Calculated properties

EuYbCu2Sb2 in P-3m1 / r²SCAN / calculated band gap with spin-orbit coupling 0.00 eV
Sc₂Se in Pnma / r²SCAN / mean Bader charge (Sc) 0.91 e / mean Bader charge (Se) -1.74 e
C₃H₇N₉O in P2₁/c / r²SCAN + SOC / valence spin splitting 0.00 meV / valence spin splitting coefficient α 0.00 eV Å / conduction spin splitting 0.00 meV / conduction spin splitting coefficient α 0.00 eV Å
Sc₅TiAl₆ in Immm / r²SCAN / log moment slope with log volume 3.72 / hydrostatic bulk modulus 85.3 GPa